Simulation summary

With r2SCAN+rVV10, we obtain for SrNiSn4 (Cmcm) a calculated Eg of 0.00 eV. With DFT-HSE06, we obtain for Ca4NCl5 (C2/m) a calculated Eg of 3.85 eV. With DFT-HSE06, we obtain for Zn2SeO5 (C2/c) a calculated Eg of 2.64 eV. Calculations on Bi4As2S3 (P-3m1) with evGW0 yield a calculated Eg of 0.92 eV. Calculations on SrCaMgSi2O7 (P21) with DD-r2SCANH with spin-orbit coupling yield a calculated Eg of 8.44 eV. With an optimally tuned hybrid with spin-orbit coupling, we obtain for Ba3Zr2O7 (I4/mmm) a calculated Eg of 5.34 eV. With G0W0 with spin-orbit coupling, we obtain for InGaSeS (R3m) a calculated Eg of 2.03 eV. Calculations on ikunolite (Bi4S3) with rev-vdW-DF2 yield a calculated Eg of 0.00 eV.